According to harmonic transition-state theory on rev-vdW-DF2, cyclo[CH(CH₂CH₃)CH₂CH₂CH₂CH₂]* → cyclo[C(CH₂CH₃)CH₂CH₂CH₂CH₂]* + H* on Ru(101̄5) (remark: this method missed its lab check on barriers) has a log10 of the forward rate coefficient in s⁻¹ at 200 °C of 9.4, a log10 of the forward rate coefficient in s⁻¹ at 300 °C of 10.0, a log10 of the forward rate coefficient in s⁻¹ at 400 °C of 10.3, a log10 of the reverse reaction rate per site in s⁻¹ at unit coverages and 300 °C of 5.9 and a log10 of the reactive uptake coefficient per gas-surface collision at T = 300 °C of 0.0.

At the harmonic transition-state theory on r2SCAN+rVV10//rev-vdW-DF2 level, scission of surface-bound CCCCC into surface-bound CCCC and a carbon adatom on Mo(110) (remark: the same calculation in rev-vdW-DF2 missed its lab check on barriers) shows a log10 of the forward rate coefficient in s⁻¹ at 200 °C of 4.4, a log10 of the forward rate coefficient in s⁻¹ at 300 °C of 6.0, a log10 of the forward rate coefficient in s⁻¹ at 400 °C of 7.1 and a log10 of the reverse reaction rate per site in s⁻¹ at unit coverages and 300 °C of -1.2.